Computed values

crystal & space group & case & functional & energy relative to the unstrained structure [meV per atom] & average in-plane stress (tensile positive) [GPa] \\
\hline
MgSn2Cd2S5 (magnesium tin cadmium sulfide) & Imm2 & -0.8% biaxial strain in the (010) plane & PET-OMat-S (machine-learned potential) & 1.296 & -1.172 \\